- CdBe₄Se₅ (cadmium beryllium selenide) [I4̄m2], (100) surface plane, 7.4 Å film: LAK electron affinity 3.13 eV
- 2H-SnS2 [P-3m1], sheet, 4 layers: DFT-LDA electron affinity 5.56 eV [expt.: SnS2 (P-3m1): electron affinity 4.16 eV (single crystal, 300 K, slight surface contamination, possible band bending, XPS and IPES)]
- Ge₂Sc₂SeTe₄ (010) [Cm], 11.5 Å film: DFT (PBEsol) electron affinity 3.95 eV
- layered hexagonal AlN [P63/mmc], (11-20) surface, 5.0 Å film: r2SCAN+D3(BJ) electron affinity 2.64 eV [expt.: AlN (wurtzite, P63mc): electron affinity 1.9 eV (298 K)]
- LaLuO3, (11-20) film, about 8 Å thick (on the ordered crystal's own axes), with Sc for the outermost La: SCAN electron affinity 2.03 eV
- W5S6Se4 [Cm], sheet, 2 layers: DFT-LDA (remark: doubtful) electron affinity 4.17 eV
- Ge₄Si₃C (112̄0) [P3m1], 3.7 Å film: r2SCAN meta-GGA electron affinity 4.17 eV
- GaAlAs₂ (gallium aluminum arsenide) [R3m], (112̄0) surface plane, 8.0 Å film: BLYP electron affinity 3.55 eV
- wurtzite HgTe (101̄0), 12.0 Å film: DFT (PBEsol) electron affinity 4.46 eV [expt.: HgTe (F-43m): electron affinity 5.5 eV]
- InSb (indium antimonide), (110) slab, about 9 Å thick, with As for the outermost Sb: DFT (PBEsol) electron affinity 4.10 eV
- SiO₂ (010) [Pna2₁], 10.6 Å film: revPBE electron affinity 3.94 eV [expt.: SiO2 (amorphous): electron affinity 0.9 eV (300 K, approximate)]
- SnSi2 [I41/amd], (101) surface, 8.0 Å film, hydrogen-capped: DFT (PBEsol) electron affinity 3.74 eV
- CuBS2 [I-42d], (110) surface, 7.0 Å film: HSE06 hybrid DFT electron affinity 3.62 eV
- wurtzite MgTe (101̄0), 12.0 Å film: WC electron affinity 3.50 eV
- GeSiO4 [Cmmm], (010) surface, 12.3 Å film: PBE+D3 electron affinity 5.41 eV
- CuAlNCl [P3m1], (11-20) surface, 8.1 Å film: PBE+D3 electron affinity 3.76 eV
- GaAlP2 [P3m1], (11-20) surface, 7.7 Å film: optB88-vdW electron affinity 3.92 eV
- m-ZrO₂ (001), 10.3 Å film: DFT-LDA electron affinity 3.86 eV [expt.: ZrO2 (phase not stated): electron affinity 2.4 eV]
- HgZnSe₂ (mercury zinc selenide) [P3m1], (112̄0) surface plane, 4.1 Å film: HSE06 hybrid DFT electron affinity 3.53 eV
- Ti₂Sn₃S₁₀ (titanium tin sulfide) [C2/m], 2D slab, 2 layers: PBE+D3(BJ) electron affinity 5.59 eV
- GaAlN₂ (gallium aluminum nitride) [Pmn2₁], (100) surface plane, 6.3 Å film: DFT (PBE) electron affinity 3.64 eV
- HfTiO₄ (hafnium titanium oxide) [I4̄m2], (100) surface plane, 3.9 Å film: HSE03 electron affinity 3.03 eV
- As₂S₃, neutral missing S atom (site 2 of 2) in a sheet, 30-atom cell: HSE06 hybrid DFT electron affinity 3.58 eV
- TaVO5 [P21/m], (010) surface, 7.5 Å film: DFT (PBE) electron affinity 5.00 eV
- HfZrSe₄ (hafnium zirconium selenide), 2D slab: DFT (PBE) electron affinity 5.08 eV
- beta-Sn₃N₄ (101̄0), 7.6 Å film: r2SCAN+rVV10 electron affinity 6.06 eV
- Cs₂TlFeF₆ (cesium thallium iron fluoride) [Fm3̄m], (110) surface plane, 6.6 Å film: DFT (PBE) electron affinity 3.77 eV
- gamma-P₃N₅ (100), 5.2 Å film: WC electron affinity 4.46 eV
- HfSiO4 [Cmmm], (010) surface, 9.8 Å film: r2SCAN meta-GGA electron affinity 5.42 eV
- Al₂NP (112̄0) [P3m1], 5.2 Å film: DFT-LDA electron affinity 4.09 eV
- Sb₂Te₃ [R3̄m], 2D slab, 2 layers: HSE06 hybrid DFT electron affinity 4.24 eV
- GeSi₂C₂Sn (010) [Cm], 3.4 Å film: vdW-DF-C09 electron affinity 3.71 eV